Calculated properties

[r2SCAN] W3MoS2Se6 (#156), arsenic substituting for sulfur (As_S) (next to 3 Mo), 1 in 6 (remark: doubtful: it includes the strain energy of another functional's geometry): substitution energy = 1.83 eV
[PBE+D3] Li4Zn4As3P (#215), carbon substituting for phosphorus (C_P), 1 in 4 (remark: doubtful: it includes the strain energy of another functional's geometry): substitution energy = 3.12 eV